We ran DFT-PBEsol on a neutral gallium antisite on the phosphorus site (Ga_P) in ordered Ga0.25Al0.75P0.25As0.75 in #38 (cell size N_atoms = 64) (remark: doubtful: the moment doesn't fit the electron count, so bands are partly filled on this k-mesh) and found that its total spin magnetic moment of the cell is 1.592 μB and its maximum spin magnetic moment on a single atom is 0.205 μB.

When ordered Ba0.2Ca0.8Te0.6Se0.4 in #8 is calculated with DFT-PBEsol, the direction-averaged hole mass mh (harmonic mean) is 0.363 m₀, the max. Γ phonon freq. (computed cell) is 205.8 cm-1 and the formation energy referenced to the C2/m phases of BaCa4Te5 and BaCa4Se5 is 15.53 meV atom⁻¹.